Calculated properties

With DFT-PBEsol, we obtain for the (001) face of tetragonal Zr2Ge (space group P4/nmm) (7.7 Å film) a WF of 3.16 eV.
Calculations on the (101) face of tetragonal Sc5RhAg4 (space group P4/mmm) (6.5 Å film) with DFT-r2SCAN yield a WF of 3.33 eV.
Calculations on a (100)-oriented slab of BaRh2GeP (about 8 Å thick) with GAM yield a WF of 3.67 eV.
With HISS, we obtain for an As-for-S substitution (As_{S}) (site 4 of 4) in a sheet of WMo4S4Se6 (25% As) (remark: doubtful: the k-mesh, or the interpolation on it, may be too coarse) a WF of 6.04 eV.
Calculations on the (11-20) face of rhombohedral Mn2Fe5Co (space group R3m) (4.8 Å film) with DFT-r2SCAN (remark: doubtful) yield a WF of 3.77 eV.
Calculations on a (001)-oriented slab of CoNi2Al2 (about 7 Å thick (on the ordered crystal's own axes)) with PBEsol+SOC yield a WF of 4.86 eV.
With DFT-PBEsol, we obtain for the (101) surface of Ba5Sr4Mg (space group P4/mmm) (12.9 Å film) a WF of 2.43 eV.
With OFR2, we obtain for a nanosheet of orthorhombic TaMoSe4 (space group Pmma) (1 layer) a WF of 5.44 eV.